Simulation summary

Within PW6B95-D3(BJ)//ωB97X-D3(BJ), the gas-phase protolysis Ta(CH3)3Cl2 + PH3 → Ta(CH3)2(PH2)Cl2 + CH4 (remark: the same calculation in ωB97M-V missed its lab check on activation energies) is found to have an activation enthalpy at 298 K (from separated reactants, singlet path) of 87.0 kJ/mol.